r²SCAN predicts that Hf-site Ti neighboring an O vacancy defect in HfSiO$_4$ in #141 (ground-state structure at each charge state q) (remark: the supercell may bias an open shell's anisotropy; not checked against measurements) has a rate of change of the formation energy with equibiaxial tensile strain in (001), charge +1, Fermi level at the top of the valence band of 16 meV/%, a strain derivative of the defect formation energy for uniaxial stress along [100] (tensile strain positive), charge state +1, E$_F$ at the VBM, minimum over defect orientations of -75 meV/% and a maximum strain derivative of the defect formation energy over orientations, uniaxial tension along [100], charge state +1, Fermi level at the VBM of 91 meV/%.
HSE predicts that Al-site Y neighboring an O interstitial in α-Al$_2$O$_3$ in #167 (ground-state structure at each charge state q) (remark: the supercell may bias an open shell's anisotropy; not checked against measurements) has a rate of change of the formation energy with equibiaxial tensile strain in (001), charge +2, Fermi level at the top of the valence band of -572 meV/%, a strain derivative of the defect formation energy for uniaxial stress along [100] (tensile strain positive), charge state +2, E$_F$ at the VBM, minimum over defect orientations of -262 meV/% and a maximum strain derivative of the defect formation energy over orientations, uniaxial tension along [100], charge state +2, Fermi level at the VBM of -154 meV/%.
HSE predicts that O-site Cl neighboring Ga-site Mg in β-Ga$_2$O$_3$ (ground-state structure at each charge state q) (remark: the supercell may bias an open shell's anisotropy; not checked against measurements) has a rate of change of the formation energy with equibiaxial tensile strain in (001), charge +1, Fermi level at the top of the valence band of -158 meV/% and a strain coefficient of the formation energy for uniaxial stress along [100], tension positive, charge state q = +1, E$_F$ = VBM of -24 meV/%.
HSE gives O-site N neighboring Si-site Zr in alpha-quartz SiO$_2$ (ground-state structure at each charge state q) (remark: depends on the cell's size; not checked against measurements) a rate of change of the formation energy with equibiaxial tensile strain in (001), charge +1, Fermi level at the top of the valence band of -95 meV/%, a strain derivative of the defect formation energy for uniaxial stress along [100] (tensile strain positive), charge state +1, E$_F$ at the VBM, minimum over defect orientations of -113 meV/% and a maximum strain derivative of the defect formation energy over orientations, uniaxial tension along [100], charge state +1, Fermi level at the VBM of 48 meV/%.